{"formula": "Fe", "sg": "Im-3m", "case": "(112)[11-1] shear loading, all other σ_ij = 0", "xc": "RPBE", "remark": "not checked against measurements; functionals differ widely for this metal; in PBEsol an instability sets in before the peak", "engineering shear strain γ_m corresponding to the stress maximum [%]": 35}